DFT results

aqueous cleavage of the Si-O bond of Si(CH2Cl)(OH)2-OSiH3 (a cluster model of a low-k film or a silane's monolayer) by HF with H3O⁺, extra explicit H2O: 3, etchant: 1 mol/L, preassociated, mechanism: associative | ωB97M-V/SMD//B3LYP-D4 (remark: this method missed its lab check) | product-complex free energy at 25 °C, referenced to the free reactants 12.2 kJ mol⁻¹